Computed values

Calculations on the wet-etch reaction in which aqueous F⁻ breaks the Si-Si bond of silicon modeled as a Si(SiH3)2(OH)-SiH3 cluster (3 added explicit waters, c(etchant) = 1 mol/L, associative path instead of the lowest path located) with ωB97M-V/C-PCM//B3LYP-D4 (remark: this method missed its lab check; rough, as a constrained structure stands in for a saddle) yield a Gibbs free energy barrier at 25 °C (largest rise from the reactants or any preceding minimum) of 65.8 kJ mol⁻¹.
With ωB97M-V/C-PCM//B3LYP-D4, we obtain for the oxidative attack of H2O2 on the Ge–Sn bond of the Ge(OH)3–SnH3 cluster model of GeSn in water (3 additional explicit water molecules, 1 M etchant, stepwise oxidation) (remark: this method missed its lab check; probably too high, as this functional overestimates saddles with a long O-O bond) a Gibbs free energy barrier at 25 °C (largest rise from the reactants or any preceding minimum) of 115.0 kJ mol⁻¹ and a lg(k/s⁻¹) per bond from Eyring theory at 25 °C and c(etchant) = 1 mol/L of -7.4.
Calculations on the aqueous cleavage of the Ge-Si bond of Ge(GeH3)2(OH)-SiH3 (a cluster model of SiGe) by water (3 further explicit waters, in pure water, direct path with no adduct) with ωB97M-V/C-PCM//B3LYP-D4 (remark: this method missed its lab check; ωB97M-V's barriers for Ge and SiGe are far above those from measured etch rates) yield a Gibbs free energy barrier at 25 °C (largest rise from the reactants or any preceding minimum) of 174.5 kJ mol⁻¹ and a log10 of the per-bond transition state theory rate in s⁻¹ at 25 °C in pure H2O of -17.8.
With DLPNO-CCSD(T)/CBS//B3LYP-D4 plus ωB97M-V/SMD solvation, we obtain for the aqueous reaction of water with the SiO2 model cluster Si(OH)2F-OSiH3 that breaks the Si–O bond (3 additional explicit water molecules, pure water, associative pathway, not the lowest one found) (remark: this method missed its lab check) a Gibbs free energy barrier at 25 °C (largest rise from the reactants or any preceding minimum) of 74.8 kJ mol⁻¹.
With r2SCAN-D4/SMD//B3LYP-D4, we obtain for HF-assisted hydrolysis of the Ge–Ge bond in the germanium cluster model GeH2(GeH3)-GeH3 in aqueous solution (3 more waters included explicitly, 1 mol dm⁻³ etchant, proceeds directly with no adduct) (remark: this method missed its lab check; ωB97M-V's barriers for Ge and SiGe are far above those from measured etch rates) a Gibbs free energy barrier at 25 °C (largest rise from the reactants or any preceding minimum) of 164.6 kJ mol⁻¹ and a lg(k/s⁻¹) per bond from Eyring theory at 25 °C and c(etchant) = 1 mol/L of -16.1.
Calculations on the wet chemical oxidation of the Si-Si bond in silicon (cluster model SiH2(SiH3)-SiH3) by aqueous ClO⁻ (3 additional explicit water molecules, 1 M etchant, single-step oxidation, alternative to the lowest pathway found) with ωB97M-V/SMD//B3LYP-D4 (remark: this method missed its lab check) yield a Gibbs free energy barrier at 25 °C (largest rise from the reactants or any preceding minimum) of 61.0 kJ mol⁻¹.
Calculations on the aqueous cleavage of the Si-O bond of Si(CH3)(OCH3)(CH2OC(O)(C(CH3)(=CH2)))-OCH3 by OH⁻ (3 additional explicit water molecules, 1 M etchant, associative mechanism) with PBE0-D3(BJ)/SMD//B3LYP-D4 (remark: this method missed its lab check) yield a Gibbs free energy barrier at 25 °C (largest rise from the reactants or any preceding minimum) of 62.4 kJ mol⁻¹ and a lg(k/s⁻¹) per bond from Eyring theory at 25 °C and c(etchant) = 1 mol/L of 1.9.
With r2SCAN-D4/SMD//B3LYP-D4, we obtain for the aqueous cleavage of the Nb-N bond of NbO(OH)2-NHNbO(OH)2 (a cluster model of the oxidised surface of a nitride of Nb) by HF2⁻ (3 further explicit waters, etchant at 1 mol/L, a path on which the metal first binds the new group) (remark: this method missed its lab check; the metal has fewer neighbors than in many solids, so may react far more easily than its film; the metal may hold too few waters; ωB97M-V's barriers on metals are below measured ones; forms with a further bridge, which can be much lower, were left out) a Gibbs free energy barrier at 25 °C (largest rise from the reactants or any preceding minimum) of 28.1 kJ mol⁻¹ and a lg(k/s⁻¹) per bond from Eyring theory at 25 °C and c(etchant) = 1 mol/L of 7.9.
With ωB97M-V/C-PCM//B3LYP-D4, we obtain for the aqueous oxidation of the Si-Si bond of Si(SiH3)(PH2)(OH)-SiH3 (a cluster model of silicon with phosphorus) by HO2⁻ (3 additional explicit water molecules, 1 M etchant, stepwise oxidation) (remark: this method missed its lab check) a Gibbs free energy barrier at 25 °C (largest rise from the reactants or any preceding minimum) of 32.6 kJ mol⁻¹ and a lg(k/s⁻¹) per bond from Eyring theory at 25 °C and c(etchant) = 1 mol/L of 7.1.
Calculations on the aqueous cleavage of the Si-Si bond of SiH(GeH3)(SiH3)-SiH3 (a cluster model of SiGe) by F⁻ (3 further explicit waters, etchant at 1 mol/L, an alternative to the lowest path found, associative path) with ωB97M-V/SMD//B3LYP-D4 (remark: this method missed its lab check) yield a Gibbs free energy barrier at 25 °C (largest rise from the reactants or any preceding minimum) of 127.0 kJ mol⁻¹.
With PBE0-D3(BJ)/SMD//B3LYP-D4, we obtain for the aqueous cleavage of the Ti-O bond of Ti(OH)3-OSi(OH)3 (a cluster model of a silicate of Ti) by HF with H3O⁺ (3 further explicit waters, etchant at 1 mol/L, its parts already together, a path on which the metal first binds the new group) (remark: this method missed its lab check; the metal has fewer neighbors than in many solids, so may react far more easily than its film; the metal may hold too few waters; ωB97M-V's barriers on metals are below measured ones; forms with a further bridge, which can be much lower, were left out) a Gibbs free energy barrier at 25 °C (largest rise from the reactants or any preceding minimum) of 37.5 kJ mol⁻¹ and a log10 of the pseudo-first-order Eyring rate constant per bond in s⁻¹ at 25 °C and 1 mol/L preassociated etchant of 6.2.
Calculations on the aqueous oxidation of the Si-Si bond of SiH2-SiH2 in the ring SiH2(SiH2)3 (a cluster model of amorphous silicon) by peracetic acid (3 additional explicit water molecules, 1 M etchant, stepwise oxidation) with LC-ωPBE-D3(BJ)/SMD//B3LYP-D4 (remark: this method missed its lab check) yield a Gibbs free energy barrier at 25 °C (largest rise from the reactants or any preceding minimum) of 110.7 kJ mol⁻¹ and a lg(k/s⁻¹) per bond from Eyring theory at 25 °C and c(etchant) = 1 mol/L of -6.6.
With r2SCAN-D4/SMD//B3LYP-D4, we obtain for the aqueous cleavage of the Si-N bond of Si(NH2)2F-NHSiH3 (a cluster model of silicon nitride) by NH2OH (by its O) (3 additional explicit water molecules, 1 M etchant, associative mechanism) (remark: this method missed its lab check; probably overstates the barrier, as another protonated group would leave first; ωB97M-V's Si-N barriers are far below those from measured etch rates) a Gibbs free energy barrier at 25 °C (largest rise from the reactants or any preceding minimum) of 49.6 kJ mol⁻¹ and a lg(k/s⁻¹) per bond from Eyring theory at 25 °C and c(etchant) = 1 mol/L of 4.1.
With LC-ωPBE-D3(BJ)/SMD//B3LYP-D4, we obtain for the reaction of H3O⁺(aq) with the GeO2 model cluster Ge(OH)F2-OGe(OH)3 that hydrolyzes the Ge–O bond (3 added explicit waters, c(etchant) = 1 mol/L, associative path instead of the lowest path located) (remark: this method missed its lab check; probably too high, as the hydronium must stay beside the bond) a Gibbs free energy barrier at 25 °C (largest rise from the reactants or any preceding minimum) of 62.2 kJ mol⁻¹.
Calculations on F⁻-induced Si–O bond scission in Si(OSiH3)2(CH3)–OSiH3 (low-k SiCOH cluster model) in aqueous solution (3 additional explicit water molecules, 1 M etchant, associative mechanism) with DLPNO-CCSD(T)/CBS//B3LYP-D4 plus ωB97M-V/SMD solvation (remark: this method missed its lab check) yield a Gibbs free energy barrier at 25 °C (largest rise from the reactants or any preceding minimum) of 87.4 kJ mol⁻¹ and a lg(k/s⁻¹) per bond from Eyring theory at 25 °C and c(etchant) = 1 mol/L of -2.5.
Calculations on H3PO4-induced Al–O bond scission in Al(OH)2(H2O)-OSi(OH)3 (a cluster representing aluminum silicate) in water (3 extra explicit H2O, [etchant] = 1 M, incoming ligand coordinates to the metal first) with LC-ωPBE-D3(BJ)/SMD//B3LYP-D4 (remark: this method missed its lab check; the metal has fewer neighbors than in many solids, so may react far more easily than its film; the metal may hold too few waters; ωB97M-V's barriers on metals are below measured ones; forms with a further bridge, which can be much lower, were left out) yield a Gibbs free energy barrier at 25 °C (largest rise from the reactants or any preceding minimum) of 35.9 kJ mol⁻¹ and a lg(k/s⁻¹) per bond from Eyring theory at 25 °C and c(etchant) = 1 mol/L of 6.5.
With PBE0-D3(BJ)/SMD//B3LYP-D4, we obtain for the breaking of the In-Sb bond in a cluster model of InSb, In(OH)2(H2O)-SbH2, on reaction with OH⁻ in the aqueous phase (hydrolysis in 1 M etchant with 3 extra explicit solvent waters) (remark: this method missed its lab check; the metal has fewer neighbors than in many solids, so may react far more easily than its film; the metal may hold too few waters; ωB97M-V's barriers on metals are below measured ones) a Gibbs free energy barrier at 25 °C (largest rise from the reactants or any preceding minimum) of 131.0 kJ mol⁻¹ and a lg(k/s⁻¹) per bond from Eyring theory at 25 °C and c(etchant) = 1 mol/L of -10.2.
With LC-ωPBE-D3(BJ)/SMD//B3LYP-D4, we obtain for the reaction of H3O⁺(aq) with the SiO2 model cluster Si(OSiH3)(OH)F-OSiH3 that hydrolyzes the Si–O bond (3 additional explicit water molecules, 1 M etchant, associative mechanism) (remark: this method missed its lab check; probably too high, as the hydronium must stay beside the bond) a Gibbs free energy barrier at 25 °C (largest rise from the reactants or any preceding minimum) of 83.9 kJ mol⁻¹ and a lg(k/s⁻¹) per bond from Eyring theory at 25 °C and c(etchant) = 1 mol/L of -1.9.
With LC-ωPBE-D3(BJ)/SMD//B3LYP-D4, we obtain for Si–H bond scission by F⁻(aq) in the silicon model cluster SiH(SiH3)2–H (1 further explicit water, etchant at 1 mol/L, associative path) (remark: this method missed its lab check; with so few waters the separated reactants lie too high, so the etchant seems too reactive) a Gibbs free energy barrier at 25 °C (largest rise from the reactants or any preceding minimum) of 83.2 kJ mol⁻¹ and a lg(k/s⁻¹) per bond from Eyring theory at 25 °C and c(etchant) = 1 mol/L of -1.8.
With ωB97M-V/C-PCM//B3LYP-D4, we obtain for the aqueous cleavage of the Ge-Ge bond of GeH2F-GeH3 (a cluster model of germanium) by water (3 further explicit waters, in pure water, an alternative to the lowest path found, associative path) (remark: this method missed its lab check; rough, as a constrained structure stands in for a saddle; ωB97M-V's barriers for Ge and SiGe are far above those from measured etch rates) a Gibbs free energy barrier at 25 °C (largest rise from the reactants or any preceding minimum) of 167.0 kJ mol⁻¹.
Calculations on the reaction [Ga(OH)3–NH2]⁻(aq) + HCl(aq) (Ga–N cleavage, cluster model of GaN in alkali) (with 3 extra waters treated explicitly, 1 mol L⁻¹ preassembled etchant, metal first coordinates the incoming group) with LC-ωPBE-D3(BJ)/SMD//B3LYP-D4 (remark: this method missed its lab check; the metal has fewer neighbors than in many solids, so may react far more easily than its film; the metal may hold too few waters; ωB97M-V's barriers on metals are below measured ones) yield a Gibbs free energy barrier at 25 °C (largest rise from the reactants or any preceding minimum) of 36.5 kJ mol⁻¹ and a log10 of the pseudo-first-order Eyring rate constant per bond in s⁻¹ at 25 °C and 1 mol/L preassociated etchant of 6.4.
Calculations on the Si–Si bond-breaking reaction of NH4⁺/F⁻ with SiH(SiH3)2-SiH3, a cluster model for silicon, in water (associative reaction path, 1 M etchant as a preformed complex, 3 added explicit waters) with LC-ωPBE-D3(BJ)/SMD//B3LYP-D4 (remark: this method missed its lab check) yield a Gibbs free energy barrier at 25 °C (largest rise from the reactants or any preceding minimum) of 140.0 kJ mol⁻¹ and a log10 of the pseudo-first-order Eyring rate constant per bond in s⁻¹ at 25 °C and 1 mol/L preassociated etchant of -11.7.
Calculations on Si–O bond cleavage by HCl in the low-k organosilicate cluster model Si(OSiH3)2(CH3)-OSiH3 in aqueous solution (reactants plus 3 explicit H2O, preformed etchant complex conc. 1 M, direct non-adduct route) with LC-ωPBE-D3(BJ)/SMD//B3LYP-D4 (remark: this method missed its lab check) yield a Gibbs free energy barrier at 25 °C (largest rise from the reactants or any preceding minimum) of 90.2 kJ mol⁻¹ and a log10 of the pseudo-first-order Eyring rate constant per bond in s⁻¹ at 25 °C and 1 mol/L preassociated etchant of -3.0.
Calculations on the aqueous cleavage of the Ga-O bond of GaF2(H2O)-OGa(OH)2(H2O) (a cluster model of Ga2O3) by HF with H3O⁺ (3 further explicit waters, etchant at 1 mol/L, its parts already together, a path on which the metal first binds the new group) with ωB97M-V/SMD//B3LYP-D4 (remark: this method missed its lab check; the metal has fewer neighbors than in many solids, so may react far more easily than its film; the metal may hold too few waters; ωB97M-V's barriers on metals are below measured ones; forms with a further bridge, which can be much lower, were left out) yield a Gibbs free energy barrier at 25 °C (largest rise from the reactants or any preceding minimum) of 40.3 kJ mol⁻¹ and a log10 of the pseudo-first-order Eyring rate constant per bond in s⁻¹ at 25 °C and 1 mol/L preassociated etchant of 5.7.
With PBE0-D3(BJ)/SMD//B3LYP-D4, we obtain for the aqueous cleavage of the Si-O bond of Si(OH)3-OAl(OH)3⁻ (a cluster model of a silicate of Al) by HF (3 further explicit waters, etchant at 1 mol/L, associative path) (remark: this method missed its lab check; the metal has fewer neighbors than in many solids, so may react far more easily than its film; the metal may hold too few waters; forms with a further bridge, which can be much lower, were left out) a Gibbs free energy barrier at 25 °C (largest rise from the reactants or any preceding minimum) of 64.1 kJ mol⁻¹ and a lg(k/s⁻¹) per bond from Eyring theory at 25 °C and c(etchant) = 1 mol/L of 1.6.
Calculations on the wet-etch step in which aqueous HF and H3O⁺ together break the Ge-O bond of the SiGe oxide model Ge(OH)3-OSi(OH)3 (microsolvated by 3 additional H2O, c(preassociated etchant) = 1 mol/L, competing associative path, not the lowest path found) with ωB97M-V/SMD//B3LYP-D4 (remark: this method missed its lab check) yield a Gibbs free energy barrier at 25 °C (largest rise from the reactants or any preceding minimum) of 33.3 kJ mol⁻¹.
Calculations on the aqueous oxidation of the Si-H bond of Si-H at a corner of a ten-atom cage cut from silicon and capped with H, as on a (111) face (a cluster model of silicon) by HO2⁻ (3 additional explicit water molecules, 1 M etchant, stepwise oxidation) with ωB97M-V/C-PCM//B3LYP-D4 (remark: this method missed its lab check; probably too high, as this functional overestimates saddles with a long O-O bond) yield a Gibbs free energy barrier at 25 °C (largest rise from the reactants or any preceding minimum) of 85.1 kJ mol⁻¹ and a lg(k/s⁻¹) per bond from Eyring theory at 25 °C and c(etchant) = 1 mol/L of -2.1.
With ωB97M-V/SMD//B3LYP-D4, we obtain for the Si-N cleavage reaction in the SiN_x wet etch by aqueous HF (model cluster Si(NH2)F2-NH2) (3 additional explicit water molecules, 1 M etchant, associative mechanism) (remark: this method missed its lab check; ωB97M-V's Si-N barriers are far below those from measured etch rates) a Gibbs free energy barrier at 25 °C (largest rise from the reactants or any preceding minimum) of 52.5 kJ mol⁻¹ and a lg(k/s⁻¹) per bond from Eyring theory at 25 °C and c(etchant) = 1 mol/L of 3.6.
With r2SCAN-D4/SMD//B3LYP-D4, we obtain for the aqueous cleavage of the Si-O bond of SiF3-OAs(OH)2 (a cluster model of arsenic-doped oxide) by water (helped by H3PO4) (3 additional explicit water molecules, 1 M etchant, associative mechanism) (remark: this method missed its lab check) a Gibbs free energy barrier at 25 °C (largest rise from the reactants or any preceding minimum) of 23.2 kJ mol⁻¹ and a lg(k/s⁻¹) per bond from Eyring theory at 25 °C and c(etchant) = 1 mol/L of 8.7.
Calculations on the bond-cleaving attack of water, assisted by F⁻, on the Si–N bond of the Si3N4 cluster model Si(OH)3-NH2 in the aqueous phase (3 added explicit waters, c(etchant) = 1 mol/L, associative path instead of the lowest path located) with ωB97M-V/C-PCM//B3LYP-D4 (remark: this method missed its lab check; ωB97M-V's Si-N barriers are far below those from measured etch rates) yield a Gibbs free energy barrier at 25 °C (largest rise from the reactants or any preceding minimum) of 60.6 kJ mol⁻¹.
Calculations on the aqueous cleavage of the Si-O bond of Si(OSiH3)2(CH3)-OSiH3 (a cluster model of a low-k organosilicate) by water (helped by F⁻) (3 further explicit waters, etchant at 1 mol/L, an alternative to the lowest path found, direct path with no adduct) with PBE0-D3(BJ)/SMD//B3LYP-D4 (remark: this method missed its lab check) yield a Gibbs free energy barrier at 25 °C (largest rise from the reactants or any preceding minimum) of 117.1 kJ mol⁻¹.
Calculations on the aqueous cleavage of the Sc-N bond of Sc(OH)2(H2O)-NHSc(OH)2(H2O) (a cluster model of ScN) by H2O2 (keeping its O-O bond) (3 further explicit waters, etchant at 1 mol/L, an alternative to the lowest path found, a path on which the metal first binds the new group) with ωB97M-V/SMD//B3LYP-D4 (remark: this method missed its lab check; the metal has fewer neighbors than in many solids, so may react far more easily than its film; the metal may hold too few waters; ωB97M-V's barriers on metals are below measured ones; forms with a further bridge, which can be much lower, were left out) yield a Gibbs free energy barrier at 25 °C (largest rise from the reactants or any preceding minimum) of 61.0 kJ mol⁻¹.